A (10-10)-oriented surface of Li1 Rh1 Se2 in P-3m1 (9.8 Å film) was studied in MS2, where its electron affinity (EA) equals 5.20 eV.
Within r2SCAN+SOC, a (010)-oriented surface of Al1 As2 Ga3 N2 in Cm (3.5 Å film) is found to have an ionization potential (IP) of 5.58 eV.
Within r2SCAN, Al1 C3 Ta2 Zr2 in P3m1 is found to have a D(E) averaged from about 0.4 eV below to about 0.4 eV above E_F of 0.309 states/eV per atom.
Within LDA, a (10-11)-oriented surface of Ag2 Ca1 Li2 P2 in R-3m (10.9 Å film) is found to have an electron affinity (EA) of 3.61 eV.